## ZrTiSn3Se10 [Cm]
PET-OMAD-S (machine-learned potential) results
remark: doubtful: it includes the strain energy of another functional's geometry
mixing enthalpy with respect to C2/m Zr$_2$Sn$_3$Se$_{10}$ and C2/m Ti$_2$Sn$_3$Se$_{10}$: 1.085 meV atom⁻¹